First-principles data

Hf2CS MAX phase (space group P6_3/mmc) / r2SCAN meta-GGA / phonon-limited resistivity at 300 K 14.5 μΩ cm
Na3GeS3 (space group R-3) / the Bethe-Salpeter equation (on r²SCAN's bands) / binding energy of the lowest singlet exciton by the Bethe-Salpeter equation 0.593 eV / height of the first bright exciton above the lowest singlet 0.000 meV / total oscillator strength of the first bright exciton 1.42 per nm³ / best-polarised oscillator strength of the first bright exciton 4.3 per nm³ / height of the lowest singlet exciton above the lowest triplet 332.0 meV
AgBiSeBr2 (space group Cmcm) / r²SCAN+D4 / energy of formation -0.56 eV/atom
CaRhHgH (space group P-6m2) / r2SCAN meta-GGA / density 8.40 g/cm³ / energy above competing phases 52 meV/atom / cohesive energy 3.06 eV/atom / states at Fermi level 0.33 per eV per atom
BiTeO3F (space group P2_1) / r²SCAN+D4 / density 7.24 g/cm³
K2Ag3BH4 (space group R3) / r²SCAN+rVV10 / density 3.66 g/cm³ / energy above competing phases 69 meV/atom / cohesive energy 2.91 eV/atom / states at Fermi level 0.14 per eV per atom
AlNb(CN2)4 (space group P2/c) / r²SCAN+D4 / static permittivity 11.5
CsHgTeF (space group Cmc21) / r²SCAN+rVV10 / net moment 0.00 μB/atom
Li4MoB4 (space group P-3m1) / r2SCAN meta-GGA / calculated band gap 0.00 eV
cubic perovskite BaNbO3 / PBE0 / energy of formation -2.91 eV/atom
NiGe3P4 (space group P-43m) / r2SCAN meta-GGA / volume 18.9 Å³/atom
ordered MoGa0.5Al0.5B (space group Amm2) / DFT (PBEsol) / phonon-limited resistivity at 300 K 23.3 μΩ cm
Pr4Pt16B3 (space group Pmm2) / r²SCAN+rVV10 / energy of formation -0.83 eV/atom
MoCrC2 (space group P-6m2) / PBEsol, quasi-harmonic to first order / mean linear thermal expansion at 300 K by PBEsol 4.2 10⁻⁶/K / mean linear thermal expansion from 300 to 1000 K by PBEsol 5.7 10⁻⁶/K / mean Grüneisen parameter at 300 K by PBEsol 1.46
LiF (space group Fm-3m), temperature: 300 / r2SCAN meta-GGA / lattice thermal conductivity in its best direction at 300 K by the Boltzmann equation in r2SCAN 14.85 W/(m K) / mean lattice thermal conductivity with one isotope of each element at 300 K by the Boltzmann equation in r2SCAN 14.92 W/(m K) / share of the heat-carrying phonons' scattering that is by four-phonon collisions at 300 K by the Boltzmann equation in r2SCAN 22 % / free path beyond which half of the heat is carried at 300 K by the Boltzmann equation in r2SCAN 13.9 nm
Al2SnS4 (space group I4) / HSE06 hybrid DFT / calculated least direct gap 2.74 eV
CaGa2As2 (space group R-3m) / r²SCAN+rVV10, averaged at 300 K / mean hole mass 0.11 mₑ
KNH2 (space group P21/m) / r²SCAN+rVV10 / density 1.80 g/cm³ / energy above competing phases -102 meV/atom / cohesive energy 3.05 eV/atom; vs experimental value: density = 1.64 g/cm³ (298 K)
KAg2SbS4 (space group I-42m) / HSE06 hybrid DFT / calculated least direct gap 2.27 eV
Li2NbN2 (space group P-3m1) / r2SCAN meta-GGA / energy of formation -0.97 eV/atom
Y5Ru2Ge (space group I4/mcm) / r2SCAN meta-GGA / energy of formation -0.48 eV/atom
La2RuON2 (space group Imm2) / DFT (PBE) / energy of formation -1.51 eV/atom
L12 ScIn3 / r2SCAN meta-GGA / phonon-limited resistivity at 300 K along the best direction 15.17 μΩ cm / ratio of the highest to the lowest resistivity by direction 1.00 / phonon-limited resistivity at 77 K by Ziman's formula in r2SCAN 2.77 μΩ cm / rise of the phonon-limited resistivity with temperature at 300 K in r2SCAN 0.35 % per K / Drude lifetime of the electrons at 300 K in r2SCAN 8.2 fs / plasma energy in r2SCAN 6.27 eV
CaBeSi (space group P6_3/mmc) / PBEsol with the coupling to phonons / Sommerfeld coefficient γ 2.51 mJ/(mol K²)
LaY (space group Fd-3m) / PBEsol with the coupling to phonons / Sommerfeld coefficient γ 15.89 mJ/(mol K²)
Cs2MgCl4 (space group Pnma) / r²SCAN+rVV10 / energy of formation -2.32 eV/atom
K2Sr2N (space group R-3m) / r²SCAN+rVV10 / volume 41.1 Å³/atom
Be3As2 (space group Pn-3m) / r²SCAN+rVV10 / net moment 0.00 μB/atom
In3PS2 (space group P3m1), gap: HSE06, wavelength: 589, thickness: 500 / PBE with spin-orbit coupling, by independent particles and with the shift to HSE06's gap / electronic permittivity by independent particles with spin-orbit coupling 8.20
Tl2Pd5Se6 (space group P-3m1), element: Pd / r²SCAN, with a core hole / mean Pd 3d5/2 binding energy with a core hole 336.22 eV / range of the Pd 3d5/2 binding energies over the sites 1.39 eV
Cu2SO4 (space group P-42_1c) / r²SCAN+D4 / volume 12.4 Å³/atom
RbCu4Se3 (space group P4/mmm) / r2SCAN meta-GGA / density 5.94 g/cm³ / energy above competing phases 12 meV/atom / cohesive energy 3.44 eV/atom / states at Fermi level 0.39 per eV per atom